First-principles data

At the r2SCAN level, an O atom (bonded to 1 In and 2 Ga; 2.83 Å from the defect) at interstitial H (charge -1; as H on metal; nearest metals Ga at 1.5 Å, Ga at 2.8 Å, Ga at 3.1 Å, Ga at 3.3 Å and In at 3.4 Å) in amorphous In-Ga-O with In:Ga = 1:5 (remark: not checked against measurements; a learned potential made the glass; usually not the lowest form at this charge; without the cell's charged background, about 0.2 eV higher per unit of positive charge; with the core hole its sign may differ) shows a ΔEB(O 1s, initial state) with respect to the pristine-film O average of -0.54 eV and an initial-state ΔBE(O 1s) vs. the same atom without the defect of -0.43 eV.
At the r2SCAN level, an O atom (bonded to 2 In, 1 Ga and 1 Zn; 2.82 Å from the defect) at interstitial H (charge -1; as a hydroxyl; nearest metals Zn at 2.4 Å, Zn at 2.7 Å, In at 2.7 Å, In at 2.7 Å and In at 2.8 Å) in amorphous In-Ga-Zn oxide (In:Ga:Zn = 1:3:6) (remark: not checked against measurements; a learned potential made the glass; metals trap two of the electrons, and in HSE06 such forms are almost never as stable as charge +1; includes a lasting rearrangement of the glass; without the cell's charged background, about 0.2 eV higher per unit of positive charge; with the core hole its sign may differ) shows a ΔEB(O 1s, initial state) with respect to the pristine-film O average of -0.38 eV and an initial-state ΔBE(O 1s) vs. the same atom without the defect of 0.14 eV.
According to r2SCAN, an O atom (bonded to 3 In; 3.17 Å from the defect) at interstitial H (charge -1; as H on metal; nearest metals In at 1.9 Å, In at 2.1 Å, In at 3.6 Å, In at 3.7 Å and In at 3.8 Å) in amorphous In-Zn-O with In:Zn = 2:1 (remark: not checked against measurements; a learned potential made the glass; usually not the lowest form at this charge; without the cell's charged background, about 0.2 eV higher per unit of positive charge; with the core hole its sign may differ) has a ΔEB(O 1s, initial state) with respect to the pristine-film O average of -0.14 eV and an initial-state ΔBE(O 1s) vs. the same atom without the defect of 0.05 eV.
At the r2SCAN level, an O atom (bonded to 2 In and 1 Ga; 3.15 Å from the defect) at an O vacancy (charge 0; the missing O was bonded to 2 In and 2 Ga; nearest metals Ga at 1.5 Å, In at 1.9 Å, In at 2.3 Å, Ga at 2.5 Å and Ga at 3.4 Å) in amorphous In-Ga-O with In:Ga = 1:2 (remark: not checked against measurements; a learned potential made the glass; with the core hole its sign may differ) shows a ΔEB(O 1s, initial state) with respect to the pristine-film O average of -0.25 eV and an initial-state ΔBE(O 1s) vs. the same atom without the defect of 0.19 eV.
According to r2SCAN, an O atom (bonded to 2 In and 2 Zn; 2.94 Å from the defect) at interstitial H (charge -1; as H on metal; nearest metals Ga at 1.6 Å, Zn at 1.9 Å, Zn at 2.3 Å, In at 3.0 Å and Zn at 3.2 Å) in amorphous InGaZnO_x (In/Ga/Zn molar ratio 1/1/2) (remark: not checked against measurements; a learned potential made the glass; usually not the lowest form at this charge; includes a lasting rearrangement of the glass; without the cell's charged background, about 0.2 eV higher per unit of positive charge; with the core hole its sign may differ) has a ΔEB(O 1s, initial state) with respect to the pristine-film O average of 0.21 eV and an initial-state ΔBE(O 1s) vs. the same atom without the defect of 0.14 eV.
According to r2SCAN, an O atom (bonded to 1 In and 3 Zn; 3.54 Å from the defect) at interstitial H (charge +1; as a hydroxyl; nearest metals Zn at 2.4 Å, In at 2.8 Å, Zn at 2.8 Å, Zn at 2.8 Å and In at 2.9 Å) in amorphous In-Zn-O with In:Zn = 1:5 (remark: not checked against measurements; a learned potential made the glass; includes a lasting rearrangement of the glass; without the cell's charged background, about 0.2 eV higher per unit of positive charge; with the core hole its sign may differ) has a ΔEB(O 1s, initial state) with respect to the pristine-film O average of 0.24 eV and an initial-state ΔBE(O 1s) vs. the same atom without the defect of 0.07 eV.
According to r2SCAN, an O atom (bonded to 1 In and 3 Zn; 3.10 Å from the defect) at interstitial H (charge -1; as a hydroxyl; nearest metals In at 2.6 Å, In at 2.6 Å, Zn at 2.7 Å, In at 2.7 Å and In at 2.9 Å) in amorphous In-Zn-O with In:Zn = 1:1 (remark: not checked against measurements; a learned potential made the glass; it may ionize in a larger cell; metals trap two of the electrons, and in HSE06 such forms are almost never as stable as charge +1; without the cell's charged background, about 0.2 eV higher per unit of positive charge; with the core hole its sign may differ) has a ΔEB(O 1s, initial state) with respect to the pristine-film O average of -0.42 eV and an initial-state ΔBE(O 1s) vs. the same atom without the defect of -0.03 eV.
According to r2SCAN, an O atom (bonded to 1 In, 1 Ga and 1 Zn; 2.94 Å from the defect) at an O vacancy holding two H (charge +2; as one H on metal and a hydroxyl; the missing O was bonded to 2 In, 1 Ga and 1 Zn; nearest metals Ga at 1.7 Å, In at 2.2 Å, Zn at 2.6 Å, In at 2.7 Å and Ga at 3.7 Å) in amorphous InGaZnO_x (In/Ga/Zn molar ratio 1/3/2) (remark: not checked against measurements; a learned potential made the glass; without the cell's charged background, about 0.2 eV higher per unit of positive charge; with the core hole its sign may differ) has a ΔEB(O 1s, initial state) with respect to the pristine-film O average of 0.14 eV and an initial-state ΔBE(O 1s) vs. the same atom without the defect of 0.13 eV.
According to r2SCAN, an O atom (bonded to 1 Ga and 2 Zn; 3.39 Å from the defect) at an O vacancy (charge 0; the missing O was bonded to 1 In and 2 Ga; nearest metals Ga at 1.7 Å, In at 2.0 Å, Ga at 2.1 Å, Ga at 3.0 Å and Zn at 3.3 Å) in amorphous InGaZnO4 (cooled at 270 K/ps) (remark: not checked against measurements; a learned potential made the glass; with the core hole its sign may differ) has a ΔEB(O 1s, initial state) with respect to the pristine-film O average of -0.32 eV and an initial-state ΔBE(O 1s) vs. the same atom without the defect of -0.16 eV.
At the r2SCAN level, an O atom (neighbours Ga at 1.90 Å (which has 4 O), Zn at 1.96 Å (4 O), Zn at 2.04 Å (4 O), Zn at 2.05 Å (4 O); 2.46 Å from the defect) at interstitial H (charge -1; as H on metal; nearest metals Ga at 1.6 Å, Zn at 2.0 Å, Zn at 2.8 Å, Zn at 2.9 Å and Zn at 3.1 Å) in amorphous Ga-Zn-O with Ga:Zn = 1:5 (remark: not checked against measurements; a learned potential made the glass; usually not the lowest form at this charge; includes a lasting rearrangement of the glass; without the cell's charged background, about 0.2 eV higher per unit of positive charge; with the core hole its sign may differ) shows a ΔEB(O 1s, initial state) with respect to the pristine-film O average of 0.14 eV and an initial-state ΔBE(O 1s) vs. the same atom without the defect of 0.36 eV.
At the r2SCAN level, an O atom (bonded to 1 In, 1 Ga and 1 Zn; 3.72 Å from the defect) at an O vacancy (charge +2; the missing O was bonded to 1 In, 1 Ga and 2 Zn; nearest metals In at 2.3 Å, Zn at 2.4 Å, Zn at 2.5 Å, Ga at 3.1 Å and Zn at 3.2 Å) in amorphous InGaZnO_x (In/Ga/Zn molar ratio 4/1/1) (remark: not checked against measurements; a learned potential made the glass; includes a lasting rearrangement of the glass; without the cell's charged background, about 0.2 eV higher per unit of positive charge; with the core hole its sign may differ) shows a ΔEB(O 1s, initial state) with respect to the pristine-film O average of -0.06 eV and an initial-state ΔBE(O 1s) vs. the same atom without the defect of 0.01 eV.
According to r2SCAN, an O atom (bonded to 2 In and 1 Ga; 2.67 Å from the defect) at interstitial H (charge +1; as a hydroxyl; nearest metals Ga at 2.4 Å, In at 2.6 Å, In at 2.6 Å, In at 2.9 Å and In at 3.2 Å) in amorphous In-Ga-O with In:Ga = 1:1 (remark: not checked against measurements; a learned potential made the glass; without the cell's charged background, about 0.2 eV higher per unit of positive charge; with the core hole its sign may differ) has a ΔEB(O 1s, initial state) with respect to the pristine-film O average of 0.02 eV and an initial-state ΔBE(O 1s) vs. the same atom without the defect of 0.46 eV.
According to r2SCAN, an O atom (bonded to 3 Ga; 2.69 Å from the defect) at interstitial H (charge -1; as a hydroxyl; nearest metals Ga at 2.6 Å, Zn at 2.7 Å, Ga at 3.1 Å, Ga at 3.2 Å and Ga at 3.3 Å) in amorphous Ga-Zn-O with Ga:Zn = 5:1 (remark: not checked against measurements; a learned potential made the glass; metals trap two of the electrons, and in HSE06 such forms are almost never as stable as charge +1; includes a lasting rearrangement of the glass; without the cell's charged background, about 0.2 eV higher per unit of positive charge; with the core hole its sign may differ) has a ΔEB(O 1s, initial state) with respect to the pristine-film O average of 0.76 eV and an initial-state ΔBE(O 1s) vs. the same atom without the defect of 0.03 eV.
At the r2SCAN level, an O atom (neighbours Ga at 1.82 Å (which has 4 O), Zn at 1.93 Å (4 O), Zn at 1.94 Å (4 O)) in amorphous Ga-Zn-O with Ga:Zn = 2:1 (defect-free, quenched sample 2) (remark: not checked against measurements; a learned potential made the glass) shows a ΔEB(O 1s, initial state) with respect to the pristine-film O average of -0.20 eV.
According to r2SCAN, an O atom (bonded to 3 In and 1 Ga; to 2 In and 1 Ga without the defect; 2.85 Å from the defect) at an O vacancy (charge 0; the missing O was bonded to 1 In, 1 Ga and 1 Zn; nearest metals In at 1.4 Å, Zn at 1.9 Å, Zn at 2.7 Å, Ga at 3.1 Å and In at 3.4 Å) in amorphous InGaZnO_x (In/Ga/Zn molar ratio 4/2/3) (remark: not checked against measurements; a learned potential made the glass; with the core hole its sign may differ) has a ΔEB(O 1s, initial state) with respect to the pristine-film O average of 0.44 eV and an initial-state ΔBE(O 1s) vs. the same atom without the defect of 0.23 eV.
According to r2SCAN, an O atom (bonded to 2 In and 2 Zn; 3.77 Å from the defect) at interstitial H (charge +1; as a hydroxyl; nearest metals In at 2.6 Å, In at 2.6 Å, In at 2.7 Å, Ga at 2.8 Å and Ga at 2.9 Å) in amorphous InGaZnO_x (In/Ga/Zn molar ratio 3/1/2) (remark: not checked against measurements; a learned potential made the glass; without the cell's charged background, about 0.2 eV higher per unit of positive charge; with the core hole its sign may differ) has a ΔEB(O 1s, initial state) with respect to the pristine-film O average of 0.28 eV and an initial-state ΔBE(O 1s) vs. the same atom without the defect of 0.17 eV.